| Crystal | System | Functional | ½ΔP on switching, c-axis component [μC cm⁻²] | Mean anion–cation relative displacement [Å] | Path-averaged effective charge of an anion [e] |
|---|---|---|---|---|---|
| wurtzite Al₀.₆₇Sc₀.₃₃N co-doped with Zn on 8.33% of cation sites and O on 8.33% of anion sites | zero pressure, single Al₂₈Sc₁₆Zn₄N₄₄O₄ SQS realization, uniform (no nucleation or domain walls) switching through the layered hexagonal structure | r2SCAN+rVV10 | 100.8 | 0.991 | -2.93 |